Calculated properties

At the a mean-field microkinetic model on optB88-vdW//rev-vdW-DF2 (worse than guessing on published processes) level, thermal ALD of Rh on Rh(111) from Rh(acac)3, then O3 (doses: 10 Pa for 2 s then 100 Pa for 10 s, with 5 s purges, acac: acetylacetonate) (remark: this model missed its lab check; the model has no sink for the precursor's carbon, so any that stays limits growth; no growth of Rh, with solid RhO2 favoured; that may be false, as this functional puts deposition too far uphill) shows a net growth per cycle (GPC) of Rh at 100 °C of 0.00 atoms/nm².